1. SrCu₂GeAs (space group No. 107): phonons alone in PBEsol, at 300 K electronic mean free path ℓ at T = 300 K 11.8 nm
2. HfZrN₂ (space group No. 194): phonons alone in PBEsol, at 300 K electronic mean free path ℓ at T = 300 K 23.3 nm
3. ThPdGa₂ (space group No. 63): phonons alone in PBEsol, at 300 K electronic mean free path ℓ at T = 300 K 14.6 nm
4. YNi2P2 (space group I4/mmm): phonons alone in PBEsol, at 300 K electronic mean free path ℓ at T = 300 K 10.8 nm
5. Ba₃Rh₄Ge₄ (space group No. 217): phonons alone in PBEsol, at 300 K electronic mean free path ℓ at T = 300 K 4.3 nm
6. LaZn₂Al₂ (space group No. 139): phonons alone in PBEsol, at 300 K electronic mean free path ℓ at T = 300 K 13.6 nm
7. LaNiP (space group No. 187): phonons alone in PBEsol, at 300 K electronic mean free path ℓ at T = 300 K 7.3 nm
8. ThGe (space group Fm-3m): phonons alone in PBEsol, at 300 K electronic mean free path ℓ at T = 300 K 23.0 nm